| Formula | Symmetry | System | observed | Functional | Remark | Calculated band gap [eV] |
|---|---|---|---|---|---|---|
| Ca4MgSe5 | R-3m, #166 | - | - | DD-RSH-CAM+SOC | - | 3.45 |
| SnSi2Ge3 | P3m1 | -0.5% biaxial strain in the (0001) plane | - | hybrid DFT (HSE06) | doubtful | 0.33 |
| ordered GaSe0.5S0.5 | P3m1, #156 | +0.5% uniaxial strain along [1-100] | - | r2SCANh | - | 2.22 |
| Cd3SnTe4 | I-42m, #121 | - | - | hybrid DFT (HSE06) | - | 1.24 |
| ordered PbSbO2Br0.5Cl0.5 | Amm2, #38 | +1.6% uniaxial strain along [001] | - | BEEF-vdW | - | 2.14 |
| Ba2LaRuO6 | P-1, #2 | - | - | DFT-PBEsol | not the ground state; doubtful: the gap is so narrow that the bands may be crossed or inverted | 0.11 |
| ordered Sr0.5Ca0.5RuSi0.25Ge0.75 | I4mm, #107 | +1.6% biaxial strain in the (001) plane | - | hybrid DFT (HSE06) | - | 0.00 |
| CaO2 | C2/c | -1.5% biaxial strain in the (001) plane | - | hybrid DFT (HSE06) | - | 5.21 |
| BaCrF6 | R-3m, #166 | -1% biaxial strain in the (0001) plane | - | r2SCAN+SOC | doubtful: the run may have ended in a false, metastable or unconverged electronic or spin state | 0.00 |
| Mg2Cd5Se7 | R3m, #160 | - | - | HISS | - | 2.23 |
| ordered In0.5Al0.5N | R-3m, #166 | +3.6% biaxial strain in the (0001) plane, other dimensions held | In0.5Al0.5N (alloy, wurtzite, P63mc): optical gap = 2.56 eV (film, sputtered on sapphire, degenerate n-type 10^20-10^21 cm-3, Burstein-Moss shifted) | hybrid DFT (HSE06) | - | 2.35 |
| HfPt3S8 | P-3m1, #164 | -1.5% biaxial strain in the (0001) plane | - | GLLB-SC | - | 0.97 |
| rhombohedral KIO3 | R3m | - | KIO3 (P1): optical gap = 4.02 eV (single crystal, 298 K, optical absorption edge) | DFT (r2SCAN) | - | 2.93 |
| CdTiWO6 | P312 | - | - | GW (G0W0@r2SCAN) | - | 4.33 |
| CaIn4BiSb | Cm, #8 | - | - | hybrid DFT (HSE06) | doubtful: it relaxed to a cell whose proportions differ from the given one's by over 8% | 0.00 |
| ordered Nb0.5Ta0.5Mo2 | Cmmm, #65 | - | - | HISS | - | 0.00 |